Computed values

PBEsol gives CuNi2RuFe2 [No. 5] a net moment of 0.77 μB per atom.